Calculations on CSi2Y4 in C2/m, monoclinic with DFT-r2SCAN yield a silicon electric field gradient (Vzz) of 1.78 ×10²¹ V/m², a Si quadrupolar asymmetry parameter ηQ of 0.43, a carbon electric field gradient (Vzz) of 0.78 ×10²¹ V/m² and a C quadrupolar asymmetry parameter ηQ of 0.92.